First-principles data

[r2SCAN] BeGeAsP (Cc): lowest antisite pair formation energy = 0.90 eV
[r2SCAN] CsBiO2 (C2/c): mean atomic volume = 24.6 Å3/atom
[r2SCAN] PrMg8Zn4 (I4/mmm), (001) slab: WF = 3.86 eV
[r2SCAN+rVV10] RbCdBr3 (C2/c): density = 4.51 g cm⁻³, formation energy ΔEcp relative to the most competing phases = 45 meV/atom, cohesive energy = 2.74 eV per atom [expt.: RbCdBr3 (NH4CdCl3 type, Pnma): density = 4.68 g/cm³]